Within DFT (r2SCAN), P-for-W substitution at the CSL interface of tetragonal WSi2(110) and WC-type TaN(0001) (Ta-terminated) (substituting for W 0.6 Å from the interface plane, one solute atom per 0.71 nm², matched at 4:9 surface cells, rotated by 0.2°, TaN strained by 3.1% and 2.3%) (remark: not checked against measurements; an idealized interface, with no sites tried inside the TaN) is found to have an impurity segregation energy with respect to a substitutional lattice site in bulk WSi2 (negative if bound) of -2.30 eV.
Si-site Mo at the symmetric tilt grain boundary with (114) boundary plane and [1-10] tilt axis in C11b WSi2 (solute swapped for a Si atom 1.9 Å from the plane of the boundary, one per 0.82 nm² of boundary area) was studied in DFT (r2SCAN) (remark: not checked against measurements), where its impurity segregation energy with respect to a substitutional lattice site in bulk WSi2 (negative if bound) equals -1.34 eV.
Within DFT (r2SCAN), W on the Si site at the tetragonal WSi2(110)/Si-terminated 3C-SiC(111) coincidence interface (antisite substitution at the most compressed Si site, one antisite atom every 0.71 nm², surface cells coinciding 4:9, rotation angle 0.2°, SiC strained -1.7%/-2.5%) (remark: not checked against measurements; an idealized interface, with no sites tried inside the SiC) is found to have an impurity segregation energy with respect to a substitutional lattice site in bulk WSi2 (negative if bound) of -0.96 eV.
Within DFT (PBEsol), P substituting for Si at the coincidence interface of tetragonal WSi2(110) with N-terminated TiN(111) (one solute atom per 0.71 nm², matched at 4:9 surface cells, rotated by 0.2°, TiN strained by 1.2% and 0.4%) (remark: not checked against measurements; an idealized interface, with no sites tried inside the TiN) is found to have a solute segregation energy to the energetically preferred site from a substitutional site in bulk WSi2 (negative if bound) of -0.69 eV.